Simulation summary

[r²SCAN] lanthanum zirconium antimonide La3ZrSb5 (space group #193), neutral Sb vacancy (V_Sb) (7-fold site), 36 atoms per supercell: mean outward shift of the defect site's first shell of neighbours = 0.119 Å, largest shift of a host atom = 0.179 Å
[r²SCAN] BaPd2Ga (space group Pmmn), neutral Pd vacancy, 32-atom cell: mean outward shift of the defect site's first shell of neighbours = -0.039 Å, largest shift of a host atom = 0.135 Å
[r²SCAN] zirconium titanium nickel silicide Zr2Ti5NiSi8 (space group #6), neutral Si vacancy (V_Si) (site 3 of 8), 32 atoms per supercell: mean outward shift of the defect site's first shell of neighbours = -0.022 Å, largest shift of a host atom = 0.157 Å
[r²SCAN] In4Al2P3As3 (space group R3), neutral As vacancy (site 1 of 3), 24-atom cell: mean outward shift of the defect site's first shell of neighbours = -0.343 Å, largest shift of a host atom = 0.456 Å
[PBEsol] niobium tungsten chromium nitride NbWCrN3 (space group #8), neutral W vacancy (V_W), 24 atoms per supercell: mean outward shift of the defect site's first shell of neighbours = 0.115 Å, largest shift of a host atom = 0.620 Å
[r²SCAN] Pd6Au2Ag intermetallic (space group #12), neutral Au vacancy (V_Au), 36 atoms per supercell: mean outward shift of the defect site's first shell of neighbours = -0.053 Å, largest shift of a host atom = 0.099 Å
[r²SCAN] calcium palladium indium antimonide Ca2Pd4InSb3 (space group #115), neutral antisite In on the Sb sublattice (In_Sb) (4-fold site), 30 atoms per supercell: mean outward shift of the defect site's first shell of neighbours = 0.037 Å, largest shift of a host atom = 0.050 Å
[r²SCAN] IrPt7 intermetallic (space group #225), neutral Pt vacancy (V_Pt) (next to 2 Ir and 10 Pt), 32 atoms per supercell: mean outward shift of the defect site's first shell of neighbours = -0.070 Å, largest shift of a host atom = 0.096 Å
[r²SCAN] TiHf2NbO8 (space group Cmm2), neutral Nb-on-Hf antisite (site 1 of 2), 24-atom cell: mean outward shift of the defect site's first shell of neighbours = 0.008 Å, largest shift of a host atom = 0.152 Å
[r²SCAN] Y4RuNi3 (space group P4/mmm), neutral Ru-on-Ni antisite (site 1 of 2), 32-atom cell: mean outward shift of the defect site's first shell of neighbours = 0.005 Å, largest shift of a host atom = 0.040 Å
[r²SCAN] Pt4NiCuAl9 (space group Cm), neutral Al vacancy (site 8 of 9), 45-atom cell: mean outward shift of the defect site's first shell of neighbours = -0.011 Å, largest shift of a host atom = 0.055 Å
[r²SCAN] ZrTiPd14 (space group P4/mmm), neutral Pd vacancy (site 5 of 5), 32-atom cell: mean outward shift of the defect site's first shell of neighbours = -0.043 Å, largest shift of a host atom = 0.089 Å
[r2SCAN+D3(BJ)] In3GaTe2Se2 (space group #6), neutral In vacancy (V_In) (next to 1 Ga, 1 Se and 2 Te), 32 atoms per supercell: mean outward shift of the defect site's first shell of neighbours = -0.420 Å, largest shift of a host atom = 1.728 Å
[r²SCAN] La2Ni9Si (space group Cmmm), neutral La vacancy, 36-atom cell: mean outward shift of the defect site's first shell of neighbours = -0.076 Å, largest shift of a host atom = 0.255 Å
[r²SCAN] Nb2AsP (space group #8), neutral P vacancy (V_P) (site 2 of 2), 24 atoms per supercell: mean outward shift of the defect site's first shell of neighbours = 0.043 Å, largest shift of a host atom = 0.070 Å
[r²SCAN] rhodium gallium sulfide Rh5GaS8 (space group #22), neutral antisite Ga on the Rh sublattice (Ga_Rh) (6-fold site), 28 atoms per supercell: mean outward shift of the defect site's first shell of neighbours = 0.067 Å, largest shift of a host atom = 0.121 Å
[r²SCAN] Mg4LaZn (space group Pmma), neutral Mg-on-Zn antisite, 24-atom cell: mean outward shift of the defect site's first shell of neighbours = 0.103 Å, largest shift of a host atom = 0.158 Å
[r²SCAN] HfGe3O8 (space group #10), neutral O vacancy (V_O) (site 4 of 4), 48 atoms per supercell: mean outward shift of the defect site's first shell of neighbours = -0.146 Å, largest shift of a host atom = 0.515 Å
[r²SCAN] KBiSTe (space group R3m), neutral Te vacancy, 28-atom cell: mean outward shift of the defect site's first shell of neighbours = -0.229 Å, largest shift of a host atom = 0.511 Å
[r²SCAN] HfNi4Al3 intermetallic (space group #166), neutral Ni vacancy (V_Ni) (next to 5 Al, 3 Hf and 6 Ni), 32 atoms per supercell: mean outward shift of the defect site's first shell of neighbours = -0.012 Å, largest shift of a host atom = 0.189 Å
[PBEsol] barium cerium zinc sulfide BaCe2ZnS5 (space group #140), neutral antisite Ba on the Ce sublattice (Ba_Ce), 36 atoms per supercell: mean outward shift of the defect site's first shell of neighbours = 0.131 Å, largest shift of a host atom = 0.163 Å
[r²SCAN] molybdenum aluminum nitride Mo2AlN (space group #194), neutral N vacancy (V_N), 32 atoms per supercell: mean outward shift of the defect site's first shell of neighbours = -0.112 Å, largest shift of a host atom = 0.119 Å
[r²SCAN] T2-Ta5B2Si (space group #140), neutral Ta vacancy (V_Ta) (9-fold site), 32 atoms per supercell: mean outward shift of the defect site's first shell of neighbours = -0.024 Å, largest shift of a host atom = 0.165 Å
[r2SCAN+D3(BJ)] Ga2SeS (space group #160), neutral S vacancy (V_S), 28 atoms per supercell: mean outward shift of the defect site's first shell of neighbours = -0.215 Å, largest shift of a host atom = 0.245 Å
[HSE06] lanthanum molybdenum oxide La2MoO6 (space group #14), neutral Mo vacancy (V_Mo), 36 atoms per supercell: mean outward shift of the defect site's first shell of neighbours = 0.161 Å, largest shift of a host atom = 0.735 Å
[r²SCAN] AuCu4Si (space group C2/m), neutral Si-on-Au antisite, 24-atom cell: mean outward shift of the defect site's first shell of neighbours = -0.081 Å, largest shift of a host atom = 0.242 Å
[r2SCAN+D3(BJ)] In3GaSe2S2 (space group #6), neutral antisite In on the Ga sublattice (In_Ga) (next to 1 In and 3 S), 32 atoms per supercell: mean outward shift of the defect site's first shell of neighbours = 0.148 Å, largest shift of a host atom = 0.173 Å
[r²SCAN] In7AlP6As2 (space group #160), neutral antisite Al on the In sublattice (Al_In) (site 7 of 7), 48 atoms per supercell: mean outward shift of the defect site's first shell of neighbours = -0.146 Å, largest shift of a host atom = 0.161 Å
[HSE06] Ba2GeO4 (space group #11), neutral Ge vacancy (V_Ge), 28 atoms per supercell: mean outward shift of the defect site's first shell of neighbours = -0.324 Å, largest shift of a host atom = 1.584 Å
[r²SCAN] Zr5AlSn2 intermetallic (space group #15), neutral antisite Zr on the Al sublattice (Zr_Al), 32 atoms per supercell: mean outward shift of the defect site's first shell of neighbours = 0.027 Å, largest shift of a host atom = 0.068 Å
[r²SCAN] Heusler NbCo2Al (space group #225), neutral antisite Co on the Nb sublattice (Co_Nb), 32 atoms per supercell: mean outward shift of the defect site's first shell of neighbours = -0.066 Å, largest shift of a host atom = 0.066 Å
[r²SCAN] tantalum vanadium molybdenum carbide TaVMoC2 (space group #160), neutral antisite vanadium on the Mo sublattice, 35 atoms per supercell: mean outward shift of the defect site's first shell of neighbours = -0.040 Å, largest shift of a host atom = 0.041 Å